zinc blende MgTe | r2SCAN+rVV10 | B0: 39 GPa
NiTa3S6 [P6322] | r2SCAN | B0: 93 GPa
NaCaP₃O₉ [No. 2] | r2SCAN+rVV10 | B0: 65 GPa
Ba₃Pd₇B₂ [No. 166] | r2SCAN | B0: 87 GPa
Si2ON2 [Cmc21] | r2SCAN+rVV10 | B0: 126 GPa
C2S7Cl6 [P-1] | r2SCAN+D4 | B0: 8 GPa
K₂MgBr₄ [No. 65] | r2SCAN+rVV10 | B0: 15 GPa
TaCo₂B [No. 14] | r2SCAN | B0: 266 GPa
Mn₂Al₁₃ [No. 2] | r2SCAN | B0: 86 GPa
tau4-FeAl₃Si₂ [No. 60] | PBEsol | B0: 125 GPa
CuAlTeS [Cc] | r2SCAN+rVV10 | B0: 72 GPa
V3O5 [P-1] | r2SCAN+U | B0: 211 GPa [expt.: V3O5 (phase not stated): bulk modulus = 269 GPa (single crystal, isothermal, linear P-V fit to 5.5 GPa, static compression)]